Benchmark for hexagonal La2O2S

Density: calculated: PBE 5.69 g/cm³; HSE06 5.77 g/cm³; r2SCAN 5.72 g/cm³; PBEsol 5.916 g/cm³; r²SCAN+rVV10 5.77 g/cm³ | measured: 5.75 g/cm³ (hexagonal)
Lattice thermal conductivity at 300 K: calculated: Boltzmann equation in r²SCAN+rVV10 12.18 W/(m K); PET-OMat-S+D3(BJ) (machine-learned potential) 10.9 W/(m K); Boltzmann equation in PET-MAD, on a structure that the potential relaxed and DFT didn't, by the Boltzmann equation in a learned potential 9.27 W/(m K); PET-OMAD-S+D3(BJ) (machine-learned potential) 8.479 W/(m K); Boltzmann equation in r²SCAN 10.66 W/(m K); Slack's formula on r²SCAN's elastic constants 12 W/(m K); Boltzmann equation in the hybrid HSE06, by the Boltzmann equation in HSE06 10.17 W/(m K); Boltzmann equation in the hybrid HSE06 10.2 W/(m K); Boltzmann equation in PBEsol 11.03 W/(m K); r2SCAN 11 W/(m K); PBEsol 11.41 W/(m K) | measured: 0.05 W/(cm K), or 5 W/(m K) (thermal conductivity, hexagonal, single crystal)